## clean Si(111)-2×2 with adatoms, band of the umbrella of SiH3 bonded to Si (one mode per cell) at the reacting site after the step SiH4(g) → SiH3* + H* (at an adatom and the nearest rest atom (bare Si and bare Si)), slab model with a cell area of 1.5 nm²
r²SCAN+rVV10 results
remark: the product may have lower forms
band position (harmonic approximation): 857 cm-1
harmonic frequency with H replaced by D: 637 cm-1

## α-quartz SiO2, C–Ge complex (C_O–Ge_Si), charge 0, C1 symmetry, local vibrational mode: the only one, an asymmetric Si-C-Ge stretch, in a phonon gap
HSE06 at r²SCAN's lattice results
remark: its lab check passed, but had no case like this
harmonic wavenumber ν̃: 1046 cm-1